Computed values

When Ar at an interstitial site (Ar_i) in ordered In0.75Al0.25As [P-43m, No. 215] (an ordered alloy) is calculated with G0W0@r2SCAN + r2SCAN+rVV10 relaxation energies (remark: the carriers may be the host's own; a charge may not be stable; a lower state may be missing; spin-orbit coupling matters here, and is left out; not converged with the cell's size; not checked against measurements), the (2+/0) thermodynamic transition level above the valence band edge is 0.19 eV. We ran PBE0-D3(BJ)/SMD//B3LYP-D4 on aqueous Si-N acid hydrolysis of Si(OH)3-NHSiH3 (SiN cluster model) with H3O⁺ (1 further explicit water, etchant at 1 mol/L, associative path) (remark: this method missed its lab check; with so few waters the barrier may be far off; ωB97M-V's Si-N barriers are far below those from measured etch rates) and found that its largest free energy barrier at 25 °C measured from the reactants or any preceding minimum is 25.0 kJ/mol and its log10(k_Eyring/s⁻¹) per bond at 25 °C with 1 mol/L etchant is 8.4. We ran r2SCAN on Mg migration by the vacancy mechanism in MoP [P-6m2] (on Mo's site, paired with a vacancy of Mo, rich limits set by the pure elements or spontaneous vacancies, ignoring other compounds) (remark: this method missed its lab check; a structure wasn't relaxed in its final electronic state; a saddle isn't fully relaxed; diffusion in real samples may be far faster) and found that its Ea for diffusion, equilibrium cv, Mo-rich is 6.03 eV and its Ea for diffusion, equilibrium cv, P-rich is 4.62 eV. We ran HSE06 on Sb on Si's site near the interface of SiO2 on Si0.75Ge0.25(001) strained to Si (1.7 Å into the amorphous SiO2 from interface 1, at a site bonded to 4 O) (remark: one site in one model; includes a wider rearrangement of the stack; this method missed its lab check) and found that its Et − Ev (+1/0), Si0.75Ge0.25 is 0.06 eV, its distance below the Si0.75Ge0.25 CBM of the Fermi level at which charge states +1 and 0 have equal formation energy is 0.86 eV, its (+1/0) charge transition level above the VBM of amorphous SiO2 is 3.90 eV, its (+1/0) charge transition level below the CBM of amorphous SiO2 is 3.57 eV, its Et − Ev (0/-1), Si0.75Ge0.25 is 0.67 eV and its distance below the Si0.75Ge0.25 CBM of the Fermi level at which charge states 0 and -1 have equal formation energy is 0.24 eV.